Computed values

With r2SCAN meta-GGA, we obtain for PrRu2P2 (I4/mmm) a product of resistivity and electron mean free path along the least favourable axis of 18.6 ×10⁻¹⁶ Ω m².